First-principles data

At the HSE06 level, an Ir dopant on a Hf site (Ir_Hf) in m-HfO2 (net spin 1 μB at charge -2 and 0 μB at charge -3) (remark: one charge is never the lowest (negative U); the host also self-traps holes; such energies were too low in their lab check) shows a vertical photoluminescence energy for hole capture at charge -3 of 3.19 eV and an optical ionization energy (vertical) for hole detrapping from charge -2 of 5.13 eV.